Simulation summary

formula	space group	case	method	result
famatinite Cu3SbS4	I-42m, #121	uniaxial strain ∥ [100]: +2%	DFT-PBEsol	lowest Γ-point phonon frequency excluding acoustic modes (imaginary reported as negative) 73.21 cm^-1
LuO2	P-1	-	DFT-PBEsol	lowest Γ-point phonon frequency excluding acoustic modes (imaginary reported as negative) 57.08 cm^-1
Sc2AlN	P63/mmc	-	MACE-MPA-0 (machine-learned potential)	lowest Γ-point phonon frequency excluding acoustic modes (imaginary reported as negative) 76.13 cm^-1
GaNiPdTi	F-43m, #216	-	DFT-PBEsol	lowest Γ-point phonon frequency excluding acoustic modes (imaginary reported as negative) 88.54 cm^-1
ordered GaP0.6As0.4	Cm, #8	under 2 GPa	DFT-PBEsol	lowest Γ-point phonon frequency excluding acoustic modes (imaginary reported as negative) 68.59 cm^-1; mean clamped-ion dielectric constant 11.46; directionally averaged long-wavelength refractive index 3.386
MgCdPt2In2	P-4m2	-	PET-OMAD-S (machine-learned potential)	lowest Γ-point phonon frequency excluding acoustic modes (imaginary reported as negative) 67.83 cm^-1
ordered Cs0.5Rb0.5MgP	P4mm, #99	-	vdW-DF3-opt1	lowest Γ-point phonon frequency excluding acoustic modes (imaginary reported as negative) 68.32 cm^-1
YAgAl	P-62m	-	DFT-PBEsol	lowest Γ-point phonon frequency excluding acoustic modes (imaginary reported as negative) 92.57 cm^-1; phonon-induced electrical resistivity parallel to the basal plane at 300 K 48.34 uOhm cm; ρph(300 K) along c 29.40 uOhm cm; λ 0.445; 300 K electron mean free path 4.584 nm